DFT results

Co2AlSi [Fm-3m], (111) surface, ending in half a plane of Co over Si / r2SCAN / vacuum work function 4.24 eV
NiTi4C2 (010) [Cmcm, no. 63], top layer a half-occupied layer of Ti, then Ti / r2SCAN / vacuum work function 3.16 eV